DFT results

We ran TASK on a missing In atom near the Al₂O₃/InP(001) interface, In-terminated on the InP side (d = 3.5 Å from interface 1 on the InP side, upper InP (001) face with cation termination contacting Al₂O₃, 4×P coordination) (remark: one site in one model; the defect moves or rebonds away from this site; the same calculation in HSE06 missed its lab check) and found that its Et − Ev (+1/0), InP is 1.57 eV and its Et − Ev (0/-3), InP is 1.17 eV.
We ran TASK on H_i near the HfO₂/InP(001) interface with In termination (4.5 Å into the InP from interface 2, the lower cation-terminated (001) face of InP against HfO2, bonded to 1 H at charge +1, bonded to 1 In at charge -1) (remark: one site in one model; a metastable level in HSE06; its depth differs with its charge; the same calculation in HSE06 missed its lab check) and found that its Et − Ev (0/-1), InP is 0.64 eV.